According to HSE06 ΔSCF on r2SCAN geometries, an O atom (neighbours Ga at 1.87 Å (which has 4 O), Zn at 1.97 Å (3 O), In at 2.17 Å (5 O), Zn at 2.34 Å (3 O); 2.69 Å from the defect) at interstitial H (charge -1; as H on metal; nearest metals Zn at 1.6 Å, Zn at 1.8 Å, Zn at 3.3 Å, Ga at 3.4 Å and Ga at 3.7 Å) in amorphous InGaZnO4 of low density (5.24 g/cm³) (remark: not checked against measurements; a learned potential made the glass; usually not the lowest form at this charge; without the cell's charged background, about 0.2 eV higher per unit of positive charge) has a core-level O 1s binding-energy shift (relative to its element's mean in the defect-free film) of -0.44 eV.